Simulation summary

Calculations on HgFeS₄C₄N₄ [I-4] with r2SCAN yield a crystal density of 2.85 g/cc, a decomposition energy (negative if stable) of 299 meV atom⁻¹ and an E_coh of 4.60 eV atom⁻¹.
With r²SCAN+rVV10, we obtain for GaCs₂TeI₃ [Amm2] a formation energy from the elements of -1.15 eV atom⁻¹.